Si [Fd-3m], ordered substitutional alloy with O occupying 1/16 of the Si sites, neutral Imm2 Si15O cell, (111)[11-2] shear, other stress components relaxed | r²SCAN (remark: the cell distorts with no load, and only one orientation of that was followed) | ε⊥ (normal to the slip plane) at shear strain γ = 21% -0.1 % | ε⊥ (normal to the slip plane) at shear strain γ = 24.5% -0.3 % | ε⊥ (normal to the slip plane) at shear strain γ = 28% -0.6 % | ε⊥ (normal to the slip plane) at shear strain γ = 31.5% -0.9 % | ε⊥ (normal to the slip plane) at shear strain γ = 35% -1.2 %